crystal & functional & remark & reaction energy relative to isolated adsorbed species, without coadsorbate interactions [eV] \\
\hline
the reaction HfCp2N* → HfCpN* + (Cp)* on Hf/N-terminated HfN(100) & r²SCAN+rVV10//rev-vdW-DF2 & this method puts whole depositions too far uphill; an adsorbate's ring lies on the surface, and has nearly left its metal & 0.09 \\